First-principles data

With r2SCAN+rVV10, we obtain for the reaction O-Zr(C5H5)(NMe2)2* + O3 → O-Zr(C5H5)(NMe2)(NMeCH2-OOOH)* (oxidant's insertion; following O-H* + ZrCp(NMe2)3 → O-Zr(C5H5)(NMe2)2* + HNMe2; the grafted Zr is bonded to one O of the surface) on α-cristobalite SiO2(101) with 4.9 single silanols per nm² (1.63 nm² cell) (remark: an electron probably moves on adsorption; the surface has already gained unpaired spins) a zero-point vibrational energy (ZPVE) correction to the barrier height, measured from the adsorbed state of -0.06 eV.